Simulation summary

* Ba2ZrGeO6 (Fm-3m): DFT-PBEsol mass per unit volume 6.791 g/cm3, average distance from each atom to its closest neighbor 2.133 angstrom, a 8.056 angstrom, ⟨d⟩ from the Ge site to its 6 NNs 1.934 angstrom
* PdRu7Si4 (I-42m), on the lattice of PdPt7Si4: DFT-PBEsol density of states within about 0.4 eV of the Fermi energy 1.191 states/eV per atom
* Al2BAs3 (P3m1), +0.5% [0001] uniaxial strain: DFT (r2SCAN) mean transverse normal strain -0.112 %
* Ba2SrCaSb2 (P-4m2): DFT-PBEsol (remark: without LO-TO splitting) maximum zone-center phonon frequency (no LO-TO splitting) 172 cm⁻¹